Simulation summary

Task: estimate the DFT (r2SCAN) result for sphene (CaTiSiO5) [C2/c, #15].
Answer: energy offset between the first and second valence bands 0.02 eV

Task: estimate the DFT (r2SCAN) result for Ca2PaN3 [Immm, #71].
Answer: energy offset between the first and second valence bands 0.18 eV

Q: What does DFT (r2SCAN) give for Tl2Pb2TeO6 [C2/m, #12]?
A: The energy offset between the first and second valence bands is 0.12 eV.

Q: What does r2SCAN+rVV10 give for Cd3(TeO3)2Cl2 [C2/m, #12]?
A: The energy offset between the first and second valence bands is 0.32 eV.

Q: What does DFT (r2SCAN) give for BaZrSi2O7 [P2_1/c, #14]?
A: The energy offset between the first and second valence bands is 0.00 eV.

Task: estimate the r2SCAN+rVV10 result for Li3At2Cl [Imm2, #44].
Answer: energy offset between the first and second valence bands 0.40 eV

Task: estimate the DFT (r2SCAN) result for RbLiO [Pnma, #62].
Answer: energy offset between the first and second valence bands 0.00 eV

Task: estimate the DFT (r2SCAN) result for TlHSO4 [P2_1/m, #11].
Answer: energy offset between the first and second valence bands 0.00 eV

Task: estimate the DFT (r2SCAN) result for K3TlF4 [I4/mmm, #139].
Answer: energy offset between the first and second valence bands 2.35 eV

Q: What does r2SCAN+rVV10 give for SrCa2Se3 [P-3m1, #164]?
A: The energy offset between the first and second valence bands is 0.00 eV.

Q: What does r2SCAN+rVV10 give for SrTe3 [P-42_1m, #113]?
A: The energy offset between the first and second valence bands is 0.45 eV.

Q: What does r2SCAN+rVV10 give for Cu3InTiTe4 [P2_1/m, #11]?
A: The energy offset between the first and second valence bands is 0.05 eV.

Task: estimate the DFT (r2SCAN) result for RbNaMgP2O7 [Cmc21].
Answer: energy offset between the first and second valence bands 0.00 eV

Task: estimate the DFT (r2SCAN) result for CsRbZrF6 [P-31c, #163].
Answer: energy offset between the first and second valence bands 0.00 eV

Task: estimate the DFT (r2SCAN) result for TlScS2 [R-3m].
Answer: energy offset between the first and second valence bands 0.90 eV

Task: estimate the r2SCAN+rVV10 result for Ba6RhAs2Cl3 [C2/m, #12].
Answer: energy offset between the first and second valence bands 0.00 eV